Calculated properties

1. low-density amorphous InGaZnO$_4$ (5.53 g/cm³), O atom (bonded to 2 In and 1 Ga; 2.72 Å from the defect) at an O vacancy holding two H (charge 0; as two H on metals; the missing O was bonded to 4 In; nearest metals In at 2.1 Å, In at 2.3 Å, In at 2.3 Å, In at 2.5 Å and Zn at 3.5 Å): r²SCAN (remark: not checked against measurements; a learned potential made the glass; the structure isn't a minimum in HSE06; with the core hole its sign may differ) initial-state O 1s binding energy relative to the average for oxygen in the defect-free film 0.21 eV, ΔE$_B$(O 1s, initial state) with respect to the same site in the defect-free cell 0.40 eV